Computed values

IrAsTe in P213, Sb_As defect, 1 out of 8
functional: LDA
remark: doubtful: it includes the strain energy of another functional's geometry
substitution energy: 0.38 eV

Ba2CaUO6 (010) surface in P21/c, 12.2 Å slab
functional: r2SCAN
valence band maximum below the vacuum level: 4.88 eV

BeZnCd8S4Te6 in Pm
functional: HSE06
formation energy per atom: -0.61 eV/atom

Bi2Sb4Se3Te6 in P3m1, Ti_Bi defect (next to 6 Te), 1 out of 6
functional: HSE06+D3(BJ)
remark: doubtful: it includes the strain energy of another functional's geometry
substitution energy: -1.13 eV

MgLa2Zn3In4 in P-4m2, neutral In vacancy (site 1 of 3), 30-atom cell
functional: r2SCAN
near-Fermi-level density of states (DOS, window half-width ≈ 0.4 eV): 0.368 states/eV per atom

YCu2Al3 in P6/mmm, Ca substituting for Y, 1 in 6
functional: HSE06
substitution energy: 0.79 eV

Sc4RuInGa2 in R-3m, neutral In-on-Sc antisite (8-fold site), 32-atom cell
functional: r2SCAN
near-Fermi-level density of states (DOS, window half-width ≈ 0.4 eV): 0.446 states/eV per atom

strontium gallate in Ama2, neutral V_O defect (site 1 of 3), 42-site supercell
functional: HISS
computed maximum gap around the Fermi energy: 4.128 eV
computed gap between the highest occupied and lowest unoccupied levels: 4.128 eV
measured: undoped SrGa2O4 (phase not stated): optical gap 4.7 eV (optical absorption)

GaAl5Sb6 in R3
functional: PBEsol
computed maximum gap around the Fermi energy: 0.726 eV
computed gap between the highest occupied and lowest unoccupied levels: 0.726 eV

NbIr in P4/mmm, Ti substituting for Nb, 1 in 16
functional: MGGAC
near-Fermi-level density of states (DOS, window half-width ≈ 0.4 eV): 0.817 states/eV per atom

Ti4GeSi in P4/mcc, neutral Ti vacancy, 24-atom cell
functional: PBEsol
near-Fermi-level density of states (DOS, window half-width ≈ 0.4 eV): 0.890 states/eV per atom

ScZr9In2 in P4/mmm, neutral Zr vacancy (site 3 of 4), 24-atom cell, from the pure elements
functional: AM05
remark: doubtful: it includes the strain energy of another functional's geometry
ΔE_f: 2.13 eV

La5Ru2Au in Fmmm, neutral Au_Ru defect, relative to the pure elements, supercell of 32 atoms
functional: r2SCAN+SOC
ΔE_f: -0.88 eV

SrMgCu2Zn2 (11-20) surface in P-3m1, 4.3 Å slab
functional: SevenNet-0 (machine-learned potential)
surface energy: 0.71 J/m²

Ce2NiGa10 in I4/mmm, neutral V_Ga defect (site 2 of 4), relative to the pure elements, supercell of 26 atoms
functional: PBEsol
remark: doubtful
ΔE_f: 0.05 eV

Ta4CoAl (110) surface in P4/mcc, 8.8 Å slab
functional: HISS
work function Φ: 4.13 eV

TiCoAl in P-62m
functional: r2SCAN
atomic volume: 13.6 Å³/atom

TiSi3O8 in P2/m, N substituting for O (site 4 of 4), 6.25% N
functional: PBEsol
cell spin magnetic moment: 1 μ_B
highest spin moment of any atom: 0.542 μ_B

Cd2OS in P3m1, N substituting for O, 11.1% N
functional: HSE12
computed maximum gap around the Fermi energy: 0.481 eV
highest spin moment of any atom: 0.086 μ_B

BiSF in P3m1, freestanding sheet, 3-layer-thick film
functional: HSE12
remark: doubtful
electron affinity χ: 6.74 eV

ScZr8 in P6/mmm, (10-10) surface, 14.9 Å film
functional: r2SCAN+SOC
work function Φ: 4.20 eV

Ni3Au3Te8 in R-3m, Cu_Au defect (6-fold site), 1 out of 6
functional: SOGGA
near-Fermi-level density of states (DOS, window half-width ≈ 0.4 eV): 0.609 states/eV per atom

In2SbAsS6Se2 in P1
functional: r2SCAN+D3(BJ)
remark: doubtful: it includes the strain energy of another functional's geometry
formation energy per atom: -0.37 eV/atom

Ca2MgO3 in P-3m1
functional: r2SCAN
atomic volume: 12.2 Å³/atom

Ta4WRu3 in I4/mmm, neutral V_Ta defect, 32-site supercell
functional: PBEsol
near-Fermi-level density of states (DOS, window half-width ≈ 0.4 eV): 0.600 states/eV per atom

Zn2Si in Fm-3m
functional: r2SCAN
near-Fermi-level density of states (DOS, window half-width ≈ 0.4 eV): 0.225 states/eV per atom

SrZnOTe (100) surface in Cmc21, 4.2 Å slab
functional: r2SCAN
electron affinity χ: 2.53 eV

MoPt2Si3 in Pmc21, Pd substituting for Pt (10-fold site), 1 in 8
functional: PET-MAD-S 1.6 (machine-learned potential)
substitution energy: 0.26 eV

SnGe4S3Te2 (11-20) surface in R3m, 8.1 Å slab
functional: PBEsol
electron affinity χ: 4.07 eV

Ba2Pt3AgSn4 in P-4m2
functional: HSE06
near-Fermi-level density of states (DOS, window half-width ≈ 0.4 eV): 0.400 states/eV per atom

CaGaI3 (110) surface in C2/m, 19.4 Å slab
functional: PBEsol
electron affinity χ: 2.90 eV

chalcopyrite ZnSnAs2 in I-42d
functional: HSEsol
computed maximum gap around the Fermi energy: 0.798 eV
computed gap between the highest occupied and lowest unoccupied levels: 0.798 eV
measured: band gap 0.73 eV (chalcopyrite, 300 K)